| formula | system | theory | electron affinity [eV] |
|---|---|---|---|
| Cu2S | (001) film, about 8 Å thick | r²SCAN | 3.5 |